Formula, Space group, Theory, Electron Frohlich coupling, Electron polaron binding [meV], Electron polaron mass [m_e], Hole Frohlich coupling, Hole polaron binding [meV], Hole polaron mass [m_e]
TaZrScO6, "P42nm, tetragonal", r2SCAN, 3.17, 282, 3.7, 3.28, 293, 4.1